Calculations on Al4BaO7(31-1) (C2/c, No. 15) (top layer O (out of AlO), then half a layer of O, Al (out of AlO) and O, from the bulk band edges) with r2SCAN meta-GGA yield an ionization potential of 7.09 eV.